Computed values

Task: estimate the PBE+D3 result for the (0001) surface of β-Ge3N4 (P63/m) (6.2 Å film) (remark: doubtful: it includes the strain energy of another functional's geometry).
Answer: surface energy γ 2.02 J m⁻²

Task: estimate the PET-OMat-S (machine-learned potential) result for the (1 1 0) surface of L10 NiCu (P4/mmm) (10.3 Å film).
Answer: surface energy γ 2.04 J m⁻²

Measurements on Cu (Fm-3m) find a mean surface energy of 1.67 J/m² (solid-vapour, used for boundary data at 1065 C).
Task: estimate the PBEsol result for the (3 1 1) surface of Cu (14.0 Å film).
Answer: surface energy γ 1.95 J m⁻²

Task: estimate the PBEsol result for the (1 0 0) surface of RuAl$_2$ (I4/mmm) (9.4 Å film).
Answer: surface energy γ 2.73 J m⁻²

Q: What does LDA give for the (1 1 0) surface of C11b Ti$_2$Pd (4.4 Å film) (remark: doubtful: it includes the strain energy of another functional's geometry)?
A: The surface energy γ is 2.31 J m⁻².

Q: What does PBEsol give for the (110) surface of rock-salt TlBr (Fm-3m) (4.6 Å film)?
A: The surface energy γ is 0.12 J m⁻².

Q: What does PET-OMat-S (machine-learned potential) give for the (1 1 0) surface of TiRuNiAl (P4mm) (8.6 Å film)?
A: The surface energy γ is 1.89 J m⁻².

Q: What does PET-OMat-S (machine-learned potential) give for the (11-20) surface of PdNi$_2$ (P-3m1) (5.3 Å film)?
A: The surface energy γ is 1.90 J m⁻².

Q: What does PET-OMAD-S (machine-learned potential) give for the (1 0 0) surface of SnCuO$_2$ (P4/nmm) (7.7 Å film)?
A: The surface energy γ is 0.50 J m⁻².

Task: estimate the PET-OMat-S (machine-learned potential) result for the (001) surface of CoB (Pnma) (3.9 Å film).
Answer: surface energy γ 2.86 J m⁻²

Task: estimate the PET-OMat-S (machine-learned potential) result for the (1 1 0) surface of RuNiAl$_3$ (I4mm) (6.5 Å film).
Answer: surface energy γ 1.61 J m⁻²

Task: estimate the MACE-MPA-0+D3(BJ) (machine-learned potential) result for the (11-20) surface of ordered Mg$_{0.5}$Zn$_{0.5}$Se (P3m1) (8.2 Å film).
Answer: surface energy γ 0.54 J m⁻²